DFT results

CaAl2 [#227], off-stoichiometric, +0.2 at.% Ca; r2SCAN + dilute-defect thermodynamics (remark: this method missed its lab check on diffusion in compounds; a lower path may exist); Arrhenius activation energy of diffusion by Ca interstitials at 300 °C, including defect formation and migration 3.89 eV